compound & system & method & remark & result \\
\hline
reaction PhEt* + O* → cyclo[C(CHCH3)CHCHCHCHCH]* + OH* on Mo(110) & PhEt: ethylbenzene & harmonic transition-state theory on r2SCAN+rVV10//rev-vdW-DF2 & the same calculation in rev-vdW-DF2 missed its lab check on barriers & common logarithm of the rate constant of the forward reaction in s⁻¹ per site, at 200 °C and unit coverages 0.3; common logarithm of the rate constant of the forward reaction in s⁻¹ per site, at 300 °C and unit coverages 2.4; common logarithm of the rate constant of the forward reaction in s⁻¹ per site, at 400 °C and unit coverages 3.8; log10 of the site-normalized backward rate constant in s⁻¹ at unit coverages, 300 °C 5.6 \\
isomerization of cyclic C5* to CCCCC* over Rh(211) & ring-C5: a ring of bare carbon atoms & harmonic transition-state theory on r2SCAN+rVV10//rev-vdW-DF2 & the same calculation in rev-vdW-DF2 missed its lab check on barriers; the surface itself rearranges; the slab's lower magnetic state isn't used & log10(k1/s⁻¹), forward step, T = 200 °C 8.4; log10(k1/s⁻¹), forward step, T = 300 °C 9.3; log10(k1/s⁻¹), forward step, T = 400 °C 9.9 \\
AlH3I(ads) + TiI3(ads) → TiHI3(ads) + AlH2I(ads) on Al-terminated γ-TiAl(110) & - & harmonic transition-state theory on r2SCAN+rVV10//rev-vdW-DF2 & the same calculation in rev-vdW-DF2 missed its lab check on barriers; a bond is so stretched that an adsorbate may be little more than its pieces; the saddle is only one stage's, and another may be higher; DFT didn't follow the whole path; the slab's lower magnetic state isn't used & common logarithm of the rate constant of the forward reaction in s⁻¹ per site, at 200 °C and unit coverages 10.9; common logarithm of the rate constant of the forward reaction in s⁻¹ per site, at 300 °C and unit coverages 11.3; common logarithm of the rate constant of the forward reaction in s⁻¹ per site, at 400 °C and unit coverages 11.5; log10 of the site-normalized backward rate constant in s⁻¹ at unit coverages, 300 °C 9.9 \\
the reaction CH2CHCCH2* + O* → CH2CCHCH* + OH* on Ru(10-15) & - & harmonic transition-state theory on r2SCAN+rVV10//rev-vdW-DF2 & the same calculation in rev-vdW-DF2 missed its lab check on barriers & common logarithm of the rate constant of the forward reaction in s⁻¹ per site, at 200 °C and unit coverages -2.3; common logarithm of the rate constant of the forward reaction in s⁻¹ per site, at 300 °C and unit coverages 0.4; common logarithm of the rate constant of the forward reaction in s⁻¹ per site, at 400 °C and unit coverages 2.3; log10 of the site-normalized backward rate constant in s⁻¹ at unit coverages, 300 °C 0.2 \\
the reaction NHN* → N2* + H* on Ir(211) & - & harmonic transition-state theory on rev-vdW-DF2 & this method missed its lab check on barriers & log10(k1/s⁻¹), forward step, T = 200 °C 6.2; log10(k1/s⁻¹), forward step, T = 300 °C 7.4; log10(k1/s⁻¹), forward step, T = 400 °C 8.3; log10 of the site-normalized backward rate constant in s⁻¹ at unit coverages, 300 °C -3.0 \\
CHOH(ads) → COH(ads) + H(ads) on Si-terminated Mo3Si(110) & - & harmonic transition-state theory on rev-vdW-DF2 & this method missed its lab check on barriers & log10(k1/s⁻¹), forward step, T = 200 °C 6.7; log10(k1/s⁻¹), forward step, T = 300 °C 7.9; log10(k1/s⁻¹), forward step, T = 400 °C 8.9; log10 of the site-normalized backward rate constant in s⁻¹ at unit coverages, 300 °C 10.4 \\
cleavage of adsorbed TiNI₂ into adsorbed TiI₂ and one N adatom on the (N,Ti)-terminated (100) face of TiN & - & harmonic transition-state theory on RPBE//rev-vdW-DF2 & a much lower path may exist & log10(k1/s⁻¹), forward step, T = 200 °C -24.3; log10(k1/s⁻¹), forward step, T = 300 °C -17.8; log10(k1/s⁻¹), forward step, T = 400 °C -13.3; log10 of the site-normalized backward rate constant in s⁻¹ at unit coverages, 300 °C 7.7 \\
H transfer to the surface (SiH2I2* → SiHI2* + H*) on the Si-terminated (112) slab of tetragonal MoSi2 with a preadsorbed O layer of 12.1 atoms nm⁻² & in-plane cell area 1.24 nm² & harmonic transition-state theory on RPBE//rev-vdW-DF2 & the surface itself rearranges; the layer has a lower arrangement that the search missed; may include a further rebuilding of the surface; the reactant is unbound in this method, so this means little & log10(k1/s⁻¹), forward step, T = 200 °C -2.2; log10(k1/s⁻¹), forward step, T = 300 °C 0.3; log10(k1/s⁻¹), forward step, T = 400 °C 2.1 \\